DFT results

formula; system; functional; remark; log10(kf/s⁻¹) at 200 °C; log10(kf/s⁻¹) at 300 °C; log10(kf/s⁻¹) at 400 °C; log10(k_rev/s⁻¹) at 300 °C, per site at unit coverages; log10 of the reactive sticking probability at 300 °C
*SiH₃OCH(CH₂N(CH₃)₂)(CH₃) dissociation to *dmap + *SiH₃ on the Ni termination of δ-Ni₂Si(100) (unit cell with b < a < c); dmap: 1-dimethylamino-2-propoxide; harmonic transition-state theory on r²SCAN+rVV10//rev-vdW-DF2; "the same calculation in rev-vdW-DF2 missed its lab check on barriers; it probably has a faster way to split"; -3.2; -0.5; 1.5; -1.4; 0.0